According to r²SCAN+U, CaV4O9 (P4/n) has a G-modulus of 47 GPa and a tensile modulus of 113 GPa.